Simulation summary

Within r2SCAN+rVV10, K7Sr2Te3 (space group P-3m1) is found to have a formation energy from the elements of -0.89 eV/atom. AsCs₃Te₃ (space group P2₁/m) was studied in r2SCAN+rVV10, where its formation energy from the elements equals -0.95 eV/atom.